compound & system & theory & mean lateral stress (at the highest normal stress, tension positive) [GPa] \\
\hline
perfect face-centred cubic Cu & pulled normal to (551) at 0 K with the lateral lattice held and no shear, in its smallest cell, which allows no slip & DFT-r2SCAN & 15.5 \\